Simulation summary

formula & space group & system & functional & remark & result \\
\hline
cubic Zn$_4$SeS$_3$ & P$\bar{4}$3m & O interstitial (O$_{i}$), ordered phase of the alloy & DFT-r2SCAN & - & Bader charge of the O atom (defect charge +1) -1.21 e; Bader charge of the O atom (defect charge 0) -1.20 e; Bader charge of the O atom (defect charge -2) -1.29 e \\
α-cristobalite SiO2(101) with 4.9 single silanols per nm² & - & band of the Si-O stretch of OH bonded to Si (mixed with the bend of OH bonded to Si; motion of the slab's own bonds; 8 modes per cell) at the reacting site before the step O-H* + HfI4 → O-HfI3* + HI, 1.6 nm² cell & DFT-PBEsol & not checked against measurements & infrared intensity (per cell, field normal to the surface) 510 km/mol \\